Computed values

Ge(110):H (1 H per top Ge), etch step (*Ge)(*GeH)2GeH + Br(g) → (*Ge)(*GeH)2Ge• + HBr(g) (Br• taking H), periodic slab with a lateral area of 1.36 nm² by r²SCAN+rVV10 (remark: other bonds change too; without the halogen atom's spin-orbit coupling) → ZPE correction to the reaction energy (separated reactants → separated products) -0.04 eV
Si₀.₅Ge₀.₅(001)-(2×1) at the Si in-plane lattice parameter (ε = −2.0%), otherwise clean, reaction SiH2CH3* → SiH2* + CH3* (decomposition of an adsorbed fragment; the group's CH3 moves to a surface Si atom that is two bonds from its site, and its Si atom bonds to a surface Ge atom that is two bonds from its site) at the two atoms of one dimer (Si-SiH2CH3 and Si-H), 2.36 nm² slab cell by r²SCAN+rVV10 (remark: a state with two lone dangling bonds may have a lower, spin-polarized form; one random arrangement of the alloy; the reference surface relaxed to a lower form) → zero-point energy correction to the reaction energy -0.01 eV
H-covered AlN(0001) surface, reaction SiH2Cl2(g) + H* → SiH2Cl* + HCl(g) (exchange with a surface group; the molecule's Si atom gives one of its own H atoms to the leaving group, and takes the surface's) at a surface Al atom, three-quarter H coverage of the outermost atoms, 1.00 nm² cell by r²SCAN+rVV10 (remark: other bonds change too) → ZPE correction to the reaction energy from separated reactants to separated products -0.04 eV